TASK on r2SCAN geometries gives the extrinsic stacking fault (ESF) on (111) in GaP (space group No. 216) (repeated every 50 Å) (remark: not checked against measurements) a calculated bandgap narrowing of 0.021 eV, a VBM shift relative to the perfect crystal of 0.017 eV and a conduction band offset relative to the perfect crystal (positive upward) of -0.004 eV.
DFT-r2SCAN predicts that the CTB on (111) in ZnSe (space group No. 216) (a rotation twin, under 3% compressive strain along the plane's normal, counting the work against that constant stress, repeated every 35 Å) (remark: not checked against measurements; a shift away from the gap comes only from the repetition) has a calculated bandgap narrowing of -0.015 eV, a VBM shift relative to the perfect crystal of -0.006 eV and a conduction band offset relative to the perfect crystal (positive upward) of 0.009 eV.
DFT-r2SCAN predicts that the (11$\bar{2}$0) IDB* in SiC (space group No. 186) (repeated every 29 Å) (remark: not checked against measurements; a shift away from the gap comes only from the repetition) has a calculated bandgap narrowing of -0.018 eV, a VBM shift relative to the perfect crystal of 0.018 eV and a conduction band offset relative to the perfect crystal (positive upward) of 0.036 eV.
HSE06 on r2SCAN geometries predicts that the antiphase domain boundary on (110) in BAs (space group No. 216) (after sliding sideways from the ideal structure, under 2% compressive biaxial strain in the plane, repeated every 30 Å) (remark: not checked against measurements) has a calculated bandgap narrowing of 0.092 eV, a VBM shift relative to the perfect crystal of 0.039 eV, a conduction band offset relative to the perfect crystal (positive upward) of -0.053 eV and a calculated band gap of the unfaulted crystal of 1.535 eV.
TASK on r2SCAN geometries gives the antiphase domain boundary on (110) in ZnS (space group No. 216) (after sliding sideways from the ideal structure, repeated every 30 Å) (remark: not checked against measurements) a calculated bandgap narrowing of 2.353 eV, a VBM shift relative to the perfect crystal of 1.248 eV and a conduction band offset relative to the perfect crystal (positive upward) of -1.105 eV.
TASK on r2SCAN geometries gives the intrinsic SF on (111) in BN (space group No. 216) (under 2% compressive biaxial strain in the plane, repeated every 48 Å) (remark: not checked against measurements; a shift away from the gap comes only from the repetition) a calculated bandgap narrowing of -0.006 eV, a VBM shift relative to the perfect crystal of 0.035 eV and a conduction band offset relative to the perfect crystal (positive upward) of 0.041 eV.